Compound  Symmetry  Case  Method  EA [eV]
(010)-oriented Sr3SbP surface  Pnma  a half-occupied layer of SrSb termination above Sr, from the bulk band edges  r2SCAN+rVV10  2.4
(20-1)-oriented AgCuIn2Te2Se2 surface  C2  Se termination above AgIn, from the bulk band edges  r2SCAN+rVV10  4.9
(010)-oriented TiVO4 surface  C2/m  TiVO4 termination above TiVO4, from the bulk band edges  r2SCAN+U  4.6
(001)-oriented Cu10Hg3Zn2Sn5S20 surface  C2  Hg termination above S, Cu, S, Sn and S, from the bulk band edges  r2SCAN  5.5
(010)-oriented C12H8Ag2FeN8 surface  C2/c  a half-occupied layer of H termination above 2 C, 2 N, a half-occupied layer of H and 2 C, from the bulk band edges  HSE06  2.7
(110)-oriented CaTiF5 surface  C2/c  F termination above F and Ca, from the bulk band edges  r2SCAN+U  3.0
(010)-oriented orthorhombic CsPbBr3 surface  -  a half-occupied layer of Pb termination above Br, from the bulk band edges  r2SCAN+rVV10  2.8
(010)-oriented C6H12ClCuNO5 surface  Cc  H termination above Cl, O, CuCH2, H, OH, N, O, C, C and C2H2, from the bulk band edges  r2SCAN+rVV10  5.2
MgZnSe2  Pmc21  (010) surface, ending in ZnSe over MgSe, from the bulk band edges  HSE06  3.9
MgHgS2  Cm  (10-1) surface, ending in MgHgS2 over MgHgS, from the bulk band edges  r2SCAN  4.8
(100)-oriented C12H6Br2Cu2FeN8 surface  C2/c  Cu termination above C, from the bulk band edges  HSE06  3.5
(210)-oriented tetragonal TiSnO3 surface  -  a half-occupied layer of SnO termination above TiO2, from the bulk band edges  r2SCAN  4.1